First-principles data

## Y2RuPt3Al4 (P-4m2, tetragonal)
r²SCAN results
cell volume per atom: 18.1 Å^3/atom

## Li4ZnF7 (Cm, monoclinic)
HSE results
calculated VBM–CBM gap: 0.22 eV